Computed values

Task: estimate the r2SCAN-D4//ωB97X-D3(BJ) result for the gas-phase reaction SiCl(CH3)3 + Si(NH2)4 → Si(CH3)3(NHSi(NH2)3) + HCl (second reactant: a molecular model of an amino group; surface modeled: silicon nitride) (remark: not checked against measurements).
Answer: enthalpy change at 298 K from the separated reactants to the singlet activated complex of step 1 of 2 73.4 kJ mol⁻¹

Q: What does ωB97M-V//ωB97X-D3(BJ) give for the gas-phase silylation Rh(EtCp)(chd) + SiH4 → Rh(SiH3)(chd) + EtCpH (EtCpH: 1-ethylcyclopentadiene, chd: 1,3-cyclohexadiene) (remark: not checked against measurements; part of the path wasn't followed, so the barrier may be higher)?
A: The enthalpy change at 298 K from the separated reactants to the singlet activated complex of step 2 of 2 is 74.8 kJ mol⁻¹.